DFT results

1. intact Si–O bond close to the interface between amorphous SiO₂ and the amorphous InGaZnO₄ beneath it (model 2), 2.1 Å into the amorphous SiO2 from interface 1, total charge 0, reaction: Si-O + NH3 → Si-NH2 + H-O: HISS + transition-state theory with a kT/h prefactor (remark: one path at one site in one model; may include a change elsewhere in the stack; not checked against measurements) log10(kf/s⁻¹) with zero-point energy correction at 125 °C -11.0, log10(kf/s⁻¹) with zero-point energy correction at 400 °C -1.0, log10 of the reverse-reaction rate per second with zero-point vibrational energy correction, 125 °C -2.8, log10 of the reverse-reaction rate per second with zero-point vibrational energy correction, 400 °C 3.9
2. C dangling bond (three Si back bonds) near the interface of SiO₂ with the polar faces of 4H-SiC, 0.8 Å into the 4H-SiC from interface 2, the C face, (000-1), of 4H-SiC against SiO2, total charge 0, reaction: C-F + H2O → C-OH + HF: RPBE + transition-state theory with a kT/h prefactor (remark: one path at one site in one model; an end point may not be fully relaxed; the reactants have a lower arrangement; not checked against measurements) log10(kf/s⁻¹) with zero-point energy correction at 125 °C -39.0, log10(kf/s⁻¹) with zero-point energy correction at 400 °C -17.5
3. host O atom near the interface of a-HfO₂ on a-InGaZnO₄, 6.5 Å into the amorphous InGaZnO4 from interface 2, total charge +1, reaction: O-H → H on another O, sought towards the channel's middle: r2SCAN + transition-state theory with a kT/h prefactor (remark: one path at one site in one model; not checked against measurements) log10(kf/s⁻¹) with zero-point energy correction at 125 °C 9.8, log10(kf/s⁻¹) with zero-point energy correction at 400 °C 11.3, log10 of the reverse-reaction rate per second with zero-point vibrational energy correction, 125 °C 4.9, log10 of the reverse-reaction rate per second with zero-point vibrational energy correction, 400 °C 8.4
4. SiO₂ on a Si(110) substrate, Si dangling bond (backed by three Si, a centre of the Pb family) near the interface, 0.8 Å into the Si from interface 2, total charge 0, reaction: Si• + H2 → Si-H + H: RPBE + transition-state theory with a kT/h prefactor (remark: one path at one site in one model; the released atom ends up bonded, not free; the same calculation in HSE06 missed its lab check) log10(kf/s⁻¹) with zero-point energy correction at 125 °C 2.8, log10(kf/s⁻¹) with zero-point energy correction at 400 °C 7.2
5. an O vacancy near the interface of HfO2/SiO2 on Si0.75Ge0.25(001) strained to Si, 2.6 Å into the amorphous SiO2 from interface 1, the upper (001) face of Si0.75Ge0.25 against SiO2, total charge +1, reaction: among the atoms of Si-H-Si, a step that breaks Si-H and forms O-H: HISS + transition-state theory with a kT/h prefactor (remark: one path at one site in one model; a more direct path may be much lower; not checked against measurements) log10(kf/s⁻¹) with zero-point energy correction at 125 °C -23.3, log10(kf/s⁻¹) with zero-point energy correction at 400 °C -8.3, log10 of the reverse-reaction rate per second with zero-point vibrational energy correction, 125 °C -5.7, log10 of the reverse-reaction rate per second with zero-point vibrational energy correction, 400 °C 2.1
6. Si-centred dangling bond with mixed Si₂O back-bonding near SiO₂ on Si-strained Si₀.₇₅Ge₀.₂₅(001), 0.7 Å into the Si0.75Ge0.25 from interface 2, total charge 0, reaction: Si• + H2 → Si-H + H: LC-ωPBE + transition-state theory with a kT/h prefactor (remark: one path at one site in one model; the released atom ends up bonded, not free; the same calculation in HSE06 missed its lab check) log10(kf/s⁻¹) with zero-point energy correction at 125 °C 4.9, log10(kf/s⁻¹) with zero-point energy correction at 400 °C 8.4, log10 of the reverse-reaction rate per second with zero-point vibrational energy correction, 125 °C 5.6, log10 of the reverse-reaction rate per second with zero-point vibrational energy correction, 400 °C 8.8
7. As_2O≡Ga• near Al₂O₃ on cation-terminated In₀.₅Ga₀.₅As(001), 0.5 Å into the In0.5Ga0.5As from interface 2, the lower cation-terminated (001) face of In0.5Ga0.5As against Al2O3, total charge 0, reaction: Ga-H + H2O → Ga-OH + H2: r2SCAN+rVV10 + transition-state theory with a kT/h prefactor (remark: one path at one site in one model; an end point may not be fully relaxed; more than one step, with one saddle converged; not checked against measurements) log10(kf/s⁻¹) with zero-point energy correction at 125 °C 3.5, log10(kf/s⁻¹) with zero-point energy correction at 400 °C 7.6
8. silicon dangling bond with two N neighbors and one O neighbor, near the interface between Si(001) and Si₂N₂O, 3.5 Å into the amorphous Si2N2O from interface 1, total charge 0, reaction: Si• + H2 → Si-H + H: RPBE + transition-state theory with a kT/h prefactor (remark: one path at one site in one model; not checked against measurements) log10(kf/s⁻¹) with zero-point energy correction at 125 °C 10.8, log10(kf/s⁻¹) with zero-point energy correction at 400 °C 11.9
9. regular zinc-oxygen bond near the interface of amorphous Al₂O₃ on amorphous InGa₃Zn₂O₈, 1.6 Å into the amorphous InGa3Zn2O8 from interface 1, total charge 0, reaction: Zn-O + H2 → Zn-H + H-O: HISS + transition-state theory with a kT/h prefactor (remark: one path at one site in one model; not checked against measurements) log10(kf/s⁻¹) with zero-point energy correction at 125 °C 7.4, log10(kf/s⁻¹) with zero-point energy correction at 400 °C 9.9, log10 of the reverse-reaction rate per second with zero-point vibrational energy correction, 125 °C 10.0, log10 of the reverse-reaction rate per second with zero-point vibrational energy correction, 400 °C 11.4
10. O vacancy near the interface of La-doped HfO2/SiO2 on Si(001), 0.2 Å into the amorphous HfO2 from interface 2, the first interface of SiO2 with HfO2, total charge 0, reaction: the O vacancy + H2 → 2 H on its cations: HISS + transition-state theory with a kT/h prefactor (remark: one path at one site in one model; the bonds that change differ from those named; not checked against measurements) log10(kf/s⁻¹) with zero-point energy correction at 125 °C 10.2, log10(kf/s⁻¹) with zero-point energy correction at 400 °C 11.5, log10 of the reverse-reaction rate per second with zero-point vibrational energy correction, 125 °C 4.9, log10 of the reverse-reaction rate per second with zero-point vibrational energy correction, 400 °C 8.4